When Bi4Au2O9 [P-421c] is calculated with HSE, the calculated smallest direct gap is 2.71 eV, the calculated band-gap energy (incl. SOC) is 2.27 eV, the density is 9.67 g cm⁻³ and the energy relative to the most stable decomposition products is -6 meV/atom. We ran r²SCAN on CrRh3O6 [R-3] and found that its density is 7.32 g cm⁻³, its energy relative to the most stable decomposition products is 22 meV/atom and its crystal binding energy relative to isolated atoms is 4.94 eV/atom. We ran phonons at Γ and the response to a field (r2SCAN) on HgP2 [#33] (temperature: 600, bands: hse06, carriers: holes, doping: 19) and found that its DC dielectric constant specified in the AMSET settings is 15.4 and its effective polar optical phonon energy is 14 meV. When Ta5AlSb2 [I4/mcm] is calculated with GGA-PBEsol, the formation enthalpy is -0.16 eV/atom. When ZnAs2Cl2 [#166] is calculated with rev-vdW-DF2, the calculated smallest direct gap is 1.52 eV. We ran r²SCAN on Cu3TeSe2 [#44] and found that its density is 6.31 g cm⁻³, its crystal binding energy relative to isolated atoms is 3.30 eV/atom and its total density of states (TDOS) at EF is 0.46 per eV per atom. When ZrV3O8 [Pc] (temperature: 300, mass of: Zr, mass: 178.5) is calculated with Boltzmann equation in r2SCAN+U, with Zr's mass set to 178.5 (remark: without scattering by spins), the Tr(κph)/3 at T = 300 K from the phonon Boltzmann equation at the r2SCAN+U level, with one atomic species assigned a different mass is 4.24 W/m·K, the κL along the highest-κL direction with one element's mass modified (BTE, r²SCAN+U, 300 K) is 4.74 W/m·K, the minimum over directions of the lattice thermal conductivity κl at 300 K from r2SCAN+U Boltzmann transport with mass substitution on one element is 3.53 W/m·K, the r²SCAN+U Boltzmann-transport phonon thermal conductivity anisotropy factor (maximum/minimum) at 300 K with one element's atomic mass altered is 1.34, the mean lattice thermal conductivity κl at 300 K with all elements monoisotopic and one assigned a different mass (Boltzmann transport, r2SCAN with a Hubbard U) is 4.26 W/m·K and the r²SCAN+U phonon BTE thermal conductivity in the a direction at 300 K with a modified mass for one atomic species is 4.49 W/m·K. When CsAlC2N4 [#43] is calculated with r²SCAN, the magnetic moment per atom is 0.00 μB/atom.